Calculated properties

* monoclinic ordered In₀.₂₅Al₀.₂₅Ga₀.₅P₀.₇₅Sb₀.₂₅ (Pm): GAM bulk modulus B 61 GPa
* orthorhombic ScPtGe (Pnma), (001) surface, 14.8 Å thick layer: r2SCAN+SOC work function Φ 3.51 eV
* monoclinic MgGa₅ (C2/m), neutral B at an interstitial site (Bᵢ), Mg-rich limit, 36-atom supercell: r2SCAN+rVV10 E_f 1.29 eV
* trigonal Mg₆RhIn₂ (P31m), Al substituting for In (AlIn), substituted fraction x = 1/12: r2SCAN substitutional energy 0.47 eV
* orthorhombic Ta₃B₄ (Immm), In substituting for Ta (InTa) (7-fold site), substituted fraction x = 1/15: r2SCAN cell length a 3.119 Å, b 3.312 Å, lattice parameter c 14.09 Å, mean dopant–neighbour distance over the 7 closest atoms 2.504 Å, volume change per atom 0.937 %
* trigonal Zr₂VCN₂ (P3m1), Mn substituting for vanadium (Mn_V), substituted fraction x = 1/4: PBEsol density of electronic states g(E) within roughly 0.4 eV on either side of the Fermi level 0.343 states/eV per atom, near-EF spin polarization 9.66 %, total magnetic moment per cell 3.714 μB, max. atomic spin moment ms 2.253 μB
* tetragonal Ru₂CoAl₃ (P4/mmm), (101) surface, 8.4 Å thick layer: HISS calculated band gap 0.00 eV
* monoclinic Al₂Ga₄Te₃S₃ (Cm): PBEsol+D3 (remark: doubtful) reciprocal of the direction-averaged inverse hole effective mass 0.702 m_e
* monoclinic InGa₅AlSb₇ (Cm), neutral Ga-site vacancy (VGa) (site 3 of 5), supercell of 28 atoms: r2SCAN calculated energy gap between occupied and unoccupied states 0.000 eV
* orthorhombic KNa₂P (Pmmn), (100) surface, 9.8 Å thick layer: HSE12 calculated band gap 0.88 eV
* monoclinic ordered Ge₀.₇₅Si₀.₂₅ (P2₁/m), (010) surface, 11.8 Å thick hydrogen-passivated film: r2SCAN surface energy referenced to the bulk and molecular H₂ 0.284 J/m^2
* rhombohedral Ti₂Ni₂Zn₃ (R3̄m), (101̄1) surface, 10.7 Å thick layer: HSE06 calculated band gap 0.00 eV
* MnFeAs (P-62m), (10-10) surface, 5.4 Å film: HSE06 work function Φ 4.12 eV
* monoclinic AgGe₂As₃ (Cc): PBEsol V/N 23.7 A^3/atom
* tetragonal Mg₂Ge (magnesium germanide) (P4/nmm): r2SCAN density of electronic states g(E) within roughly 0.4 eV on either side of the Fermi level 0.247 states/eV per atom
* tetragonal TiNbSi₂As₂ (P4mm), neutral As-site vacancy (VAs) (next to 4 As, 4 Nb and 1 Ti), supercell of 24 atoms: HSE06 density of electronic states g(E) within roughly 0.4 eV on either side of the Fermi level 0.309 states/eV per atom
* tetragonal ordered ZnS₀.₂Se₀.₄Te₀.₄ (I4̄m2): PBEsol calculated minimum direct band gap 1.030 eV
* orthorhombic Sr₂Pb (Pnma), (001) surface, 20.2 Å thick layer: LDA work function Φ 1.81 eV
* ZrTiZn4Al10 (P-1): PBEsol E_form -0.17 eV atom⁻¹
* phi-AgIn₂: HSE06 density of electronic states g(E) within roughly 0.4 eV on either side of the Fermi level 0.352 states/eV per atom
* Li2CaThTe4 (P2/m), neutral Cu interstitial, 32-atom cell, from the pure elements: PET-MAD-S 1.6+D3(BJ) (machine-learned potential) E_f 0.58 eV
* monoclinic Ba₃Zn₂Sn₃Pb (Cm): r2SCAN V/N 33.3 A^3/atom
* tetragonal CoPdNi₂ (P4/mmm), (110) surface, 9.1 Å thick layer: rVV10 work function Φ 5.13 eV
* Ba2AgAuAs2 (P-6m2), neutral Au vacancy, 24-atom cell: optB88-vdW density of electronic states g(E) within roughly 0.4 eV on either side of the Fermi level 0.202 states/eV per atom